| formula | system | functional | remark | result |
|---|---|---|---|---|
| the reaction O2* → 2 O* on Rh(111) precovered with 2.0 CH2CHCH2 per nm² | 1.01 nm² cell | RPBE//rev-vdW-DF2 | not checked against measurements | reaction energy at infinite separation of the adsorbed species -2.58 eV |
| (111) surface of silicon with every outermost atom terminated by a single hydrogen atom | etch step (*Si)3Si• + COF2(g) → (*Si)3SiF + COF(g) (the dangling bond taking F from COF2), lateral cell size: 1.15 nm² | HSE06-D3(BJ)//r2SCAN+rVV10 | its k-points omit Γ, so the gap may be too wide | E_LUMO of the reacted slab (E_vac = 0, any gas product removed) -3.66 eV |